Calculated properties

1. MgCd5S2Te4 (P3m1, trigonal), at a pressure of 3 GPa: DFT (PBEsol) lowest optical phonon at the zone centre (negative if imaginary) 14.41 cm⁻¹
2. Cd4Zn2Se2Te3S (P1), +1% biaxial strain in the (100) plane: DFT (PBEsol) lowest optical phonon at the zone centre (negative if imaginary) 34.50 cm⁻¹
3. Sn3Ge8Si (P3m1, trigonal), applied [11-20]–[0001] shear of +6.75%: GFN1-xTB (tight binding) lowest optical phonon at the zone centre (negative if imaginary) 24.04 cm⁻¹
4. Sr2PdAl2Ga (P-6m2): DFT (PBEsol) lowest optical phonon at the zone centre (negative if imaginary) 71.86 cm⁻¹
5. SrMn2As2 (P-3m1, trigonal): HISS (remark: not the ground state; doubtful: it relaxed to a cell whose proportions differ from the given one's by over 8%) lowest optical phonon at the zone centre (negative if imaginary) 93.82 cm⁻¹
6. Cs2AuF (R-3m): DFT (PBEsol) lowest optical phonon at the zone centre (negative if imaginary) 44.26 cm⁻¹
7. MnInAl2 (I4/mmm, tetragonal): HSE06 hybrid DFT (remark: doubtful) lowest optical phonon at the zone centre (negative if imaginary) 101.4 cm⁻¹
8. Ti2NiAl3 (R-3m): PET-OMat-S (machine-learned potential) lowest optical phonon at the zone centre (negative if imaginary) 109.2 cm⁻¹
9. Ca2OTe (P4/nmm): r2SCAN meta-GGA lowest optical phonon at the zone centre (negative if imaginary) 61.65 cm⁻¹
10. ZrSi2Ge3 (P3m1, trigonal): DFT (PBEsol) lowest optical phonon at the zone centre (negative if imaginary) -40.19 cm⁻¹
11. ZnBiAsSe (R3m, rhombohedral), in the ZnInAsSe lattice: optB88-vdW lowest optical phonon at the zone centre (negative if imaginary) 47.11 cm⁻¹
12. Bi4Al3GaO12 (P-1, triclinic): DFT (PBEsol) lowest optical phonon at the zone centre (negative if imaginary) 49.13 cm⁻¹, mean electronic relative permittivity 6.729, long-wavelength refractive index (mean over directions) 2.594
13. RhPt2Cu (Pmmm), on the lattice of CoPt2Cu: SevenNet-0 (machine-learned potential) lowest optical phonon at the zone centre (negative if imaginary) 72.02 cm⁻¹
14. theta-TaN (P-6m2), +1.5% biaxial strain in the (10-10) plane, other dimensions held: r2SCAN meta-GGA lowest optical phonon at the zone centre (negative if imaginary) 492.6 cm⁻¹
15. Li2MgZnN2 (R3m), +1.5% shear strain between [11-20] and [1-100]: r2SCAN+D4 lowest optical phonon at the zone centre (negative if imaginary) 203.4 cm⁻¹, mean electronic relative permittivity 5.277, long-wavelength refractive index (mean over directions) 2.297
16. baddeleyite-type NbNO (P21/c, monoclinic), +1.5% biaxial strain parallel to (010), zero out-of-plane strain: r2SCAN+D3(BJ) lowest optical phonon at the zone centre (negative if imaginary) 153.6 cm⁻¹, mean electronic relative permittivity 9.336, long-wavelength refractive index (mean over directions) 3.055